First-principles data

compound & symmetry & functional & result \\
\hline
LaNI & #12 & r2SCAN+rVV10 shifted to the HSE06 gap & n(589 nm, E ⊥ ab) 2.53; a-axis refractive index at 589 nm 2.79; index of refraction for b-polarized light (589 nm) 2.92 \\
KLi$_{2}$PSe$_{4}$ & #121 & r2SCAN+rVV10 shifted to the HSE06 gap & ordinary index n$_{o}$ at 589 nm (E ⊥ c) 2.33; refractive index at 589 nm for light polarized along c 2.28 \\